Computed values

O₁₀SeSn₂Te (space group No. 5) was studied in DFT-HSE06, where its mean distance from Se to its 4 nearest neighbours equals 1.645 Å.
Within DFT-HSE06, Mg₁₂S₁₀SeTe (space group No. 5) is found to have a mean distance from Se to its 4 nearest neighbours of 2.559 Å and a mean distance from Te to its 4 nearest neighbours of 2.707 Å.
Within r2SCAN+D3(BJ), Ni10As2TeSe3 (space group Amm2) is found to have a mean distance from Se to its 4 nearest neighbours of 2.315 Å.
AgAlO₈SSe (space group No. 8) was studied in DFT-HSE06, where its mean distance from Se to its 4 nearest neighbours equals 1.633 Å and its mean distance from S to its 4 nearest neighbours equals 1.464 Å.
Within DFT-r2SCAN, Cu2ZnIn2SeS4 (space group Cm) is found to have a mean distance from Se to its 4 nearest neighbours of 2.450 Å and a mean distance from S to its 4 nearest neighbours of 2.403 Å.
Ag3Hg2In3Te6Se2 (space group P1) was studied in DFT-r2SCAN, where its mean distance from Se to its 4 nearest neighbours equals 2.675 Å.
Within DFT-HSE06, Cd₂SSe₅Zn₄ (space group No. 8) is found to have a mean distance from Se to its 4 nearest neighbours of 2.521 Å.
Within r2SCAN+rVV10, SSeW₃ (space group No. 63) is found to have a mean distance from Se to its 4 nearest neighbours of 2.626 Å.
Within DFT-r2SCAN, Ag₁₀SSeTe₄ (space group No. 5) is found to have a mean distance from Se to its 4 nearest neighbours of 2.575 Å and a mean distance from S to its 4 nearest neighbours of 2.460 Å.
Li₂Se₂SiTe₂Zn (space group No. 5) was studied in DFT-PBEsol, where its mean distance from Se to its 4 nearest neighbours equals 2.444 Å.
Within DFT-PBEsol, Al₂Ga₂Li₄Se₃Te₅ (space group No. 1) is found to have a mean distance from Se to its 4 nearest neighbours of 2.501 Å.
Hg₂S₂SeTe₃Zn₄ (space group No. 8) was studied in DFT-PBEsol, where its mean distance from Se to its 4 nearest neighbours equals 2.592 Å and its mean distance from Te to its 4 nearest neighbours equals 2.659 Å.